Calculated properties

Q: What does ωB97X-D3(BJ) give for the gas-phase protonolysis of (EtCp)Rh(CO)2 by CH3CH2OH, giving Rh(CH3CH2O)(CO)2 and EtCpH (EtCpH: 1-ethylcyclopentadiene)?
A: The H-C distance (new bond in the second product) is 1.11 Å and the H-C Mayer bond order (new bond in the second product) is 0.92.

Q: What does rev-vdW-DF2 give for cyclo[CH2CH2CH2CH2CH2CH2]* → cyclo[CH2CH2CH2CH2CH2CH]* + H* on Si/Ti-terminated Ti5Si3(0001) (remark: not checked against measurements; the program warned about an electronic state)?
A: The reaction energy (each species adsorbed separately) is -1.74 eV.

Q: What does DD-PBE0 on HSE06 geometries give for N_O-V_O in A-type lanthanum(III) oxide (charge 0, spin 1/2, on the O site with 6 La at a mean 2.73 Å and the O site with 4 La at a mean 2.39 Å, about Cs symmetry, nucleus: La with 6 O at 2.30 to 2.71 Å, 3.91 Å from the atom with the most spin, mean of 2 alike)?
A: The net spin on the atom (in its Voronoi cell) is 0.130 electrons.

Q: What does r²SCAN ΔSCF on r²SCAN+rVV10 geometries give for a C atom (in CH3; bonded to 3 H, and to Al of the surface) of the adsorbed product of the step OMe* → O* + CH3* (earlier: OMe is adsorbed alone) on clean (111) surface of aluminum (adsorption density 0.91 nm⁻²) (remark: not checked against measurements; the product may have lower forms)?
A: The core-level C 1s binding-energy shift (relative to C bonded to 3 H and O in gaseous MeOH, after adding the adsorbate-free surface's work function) is -5.11 eV, the initial-state part of the C 1s shift (relative to C bonded to 3 H and O in gaseous MeOH, after adding the adsorbate-free surface's work function) is -2.06 eV and the final-state (screening) part of the C 1s shift (relative to C bonded to 3 H and O in gaseous MeOH, after adding the adsorbate-free surface's work function) is -3.05 eV.

Q: What does r²SCAN+rVV10 give for polar orthorhombic (Pca21) ZrO2 with Lu on 6.25% of the cation sites and compensating vacancies on 1.56% of the O sites ((001) film at 0% biaxial strain, one quasi-random Zr30Lu2O63 cell, uniform polarization reversal with the polar and spacer layers swapping roles)?
A: The mean travel of the anions relative to the cations is 0.533 Å and the effective charge of an anion over its travel is -1.97 e.

Task: estimate the r²SCAN result for Al_Hf-C_O in ordered Hf0.5Zr0.5O2 (#7) (polar orthorhombic phase, Hf and Zr in alternate (001) planes, charge +3, at a 3-fold site of O, C1 symmetry, local vibrational mode: the 2nd highest of 3, an asymmetric O-C-O stretch) (remark: its lab check passed, but had no case like this).
Answer: isotope shift of the harmonic wavenumber (¹³C in place of ¹²C at the defect's C) -33.2 cm-1 and isotope shift of the harmonic wavenumber (¹⁸O in place of ¹⁶O at an O 1.30 Å from the defect's C) -18.4 cm-1

Q: What does r²SCAN+rVV10 give for the reaction O-SiH(NMe2)2* + Me2NNH2 → O-SiH(NMe2)(NHNMe2)* + HNMe2 (co-reactant's ligand exchange; following O-H* + SiH(NMe2)3 → O-SiH(NMe2)2* + HNMe2; the grafted Si is bonded to one O of the surface) on α-cristobalite SiO2(101) with 4.9 single silanols per nm² (1.63 nm² cell)?
A: The change in the cell's outward dipole (after the step, with any gaseous product gone, from the surface before the step) is -0.05 e Å.

Q: What does RPBE give for Mg cluster with 4 atoms on Pt(111) (unreacted with the surface) (remark: the same calculation in r2SCAN+rVV10 missed its lab check)?
A: The energy of the heaped or upright form less the flat-lying form is 1.87 eV.

Task: estimate the HSE result for Y_Ge-Y_Ge in quartz-type germanium oxide (charge -1, spin 1/2, about C1 symmetry, nucleus: Ge with 4 O at 1.73 to 1.77 Å, 2.81 Å from the atom with the most spin) (remark: this charge is never the stable one).
Answer: quadrupole coupling eQVzz/h of ⁷³Ge -24.5 MHz, field-gradient asymmetry η 0.52, net spin on the atom (in its Voronoi cell) -0.003 electrons, net s spin on the atom (in its PAW sphere) -0.001 electrons and net p spin on the atom (in its PAW sphere) -0.002 electrons

Q: What does HSE06 on r²SCAN+rVV10 geometries give for perovskite SrHfO3 with 2 Sn for Hf in 8 formula units (one quasi-random cell, stress-free) (remark: not checked against measurements)?
A: The energy relative to 0.75 perovskite SrHfO3 + 0.25 perovskite SrSnO3 is -20.2 meV per formula unit.

Task: estimate the r²SCAN ΔSCF result for a Ga atom (with a share of the trapped electrons; neighbours O at 1.85, 1.90 and 1.93 Å; nearest metal Ga at 2.44 Å; 1.69 Å from the defect) at an O vacancy (charge 0; the missing O was bonded to 1 In and 2 Ga; nearest metals Ga at 1.7 Å, Ga at 1.8 Å, In at 2.6 Å, In at 3.2 Å and Zn at 3.5 Å) in non-crystalline In–Ga–Zn oxide with [In]:[Ga]:[Zn] = 2:3:1 (remark: not checked against measurements; a learned potential made the glass).
Answer: core-level Ga 2p binding-energy shift (relative to its element's mean in the defect-free film) -0.11 eV

Q: What does RPBE//r²SCAN+rVV10 give for the reaction SnH3* + H* → SnH2* + H2(g) (elimination from an adsorbed fragment; the group's H leaves with the other site's H) at the two atoms of one dimer (Si-SnH3 and Si-H) on (2×1)-reconstructed Si(001) slab with the remaining surface sites capped by H atoms (2.36 nm² surface cell) (remark: not checked against measurements)?
A: The reaction energy (to the separated products, at the best site found) is 0.90 eV.